DFT results

r2SCAN+rVV10 run on Ti₂TaS₆ (P3̄1m) finished: bulk modulus B_0 = 45 GPa